DFT results

HSE06 on r2SCAN geometries predicts that an O atom (bonded to 1 In and 2 Ga; 3.64 Å from the defect) at interstitial H (charge -1; as H on metal; nearest metals In at 1.9 Å, Zn at 1.9 Å, In at 2.3 Å, Ga at 3.1 Å and In at 3.3 Å) in low-density amorphous structure of InGaZnO4 at 4.75 grams per cubic centimetre (remark: such values missed their lab check; a learned potential made the glass; usually not the lowest form at this charge; includes a lasting rearrangement of the glass) has a NQCC C_Q for ¹⁷O of 4.50 MHz.